Calculated properties

PBEsol on r2SCAN+rVV10 geometries run on Pca2_1 HfO2 (011) slab in vacuum (8 cation layers), P ∥ c, OH⁻(ads) on the P+ face and H⁺(ads) on the P− face, 2 of each per 37 Å² cell (remark: not checked against measurements) finished: energy of the crystal that it was cut from relative to the bulk monoclinic (P21/c) phase = 60.0 meV per cation
HSE06 on r2SCAN+rVV10 geometries run on Pca2_1 Hf0.5Zr0.5O2 (100) slab in vacuum (4 cation layers), polar axis: c, ordering: alternate Hf and Zr planes, adsorbates: none (remark: not checked against measurements) finished: energy of the crystal that it was cut from relative to the bulk monoclinic (P21/c) phase = 66.5 meV per cation
one-shot HSE06 on r2SCAN+rVV10 orbitals and geometries run on Pca2_1 ZrO2 (011) slab in vacuum (8 cation layers), polar along c, each face carrying 4 H2O per 38 Å² surface cell (remark: not checked against measurements) finished: energy of the crystal that it was cut from relative to the bulk monoclinic (P21/c) phase = 62.4 meV per cation